When the Y(Hf)–Ti(Hf) pair in HfO2 [No. 29] (charge 0, spin 1/2, about C1 symmetry, nucleus: Y with 7 O at 2.14 to 2.55 Å, part of the defect, 4.67 Å from the atom with the most spin) is calculated with r2SCAN on HSE06 geometries (remark: a lower, rearranged state exists; the electron may be partly the host's own), the net spin on the atom (in its Voronoi cell) is 0.003 electrons.
When the Mg(Si)–B(Si) pair in 4H-CSi [No. 186] (4H polytype, charge 0, spin 3/2, on the quasi-cubic site of Si and the quasi-cubic site of Si, about C1 symmetry, nucleus: Mg with 4 C at 2.12 to 2.16 Å, part of the defect, 2.12 Å from the atom with the most spin) is calculated with PBEsol on HSE06 geometries (remark: the ground state is unsure), the net spin on the atom (in its Voronoi cell) is 0.127 electrons.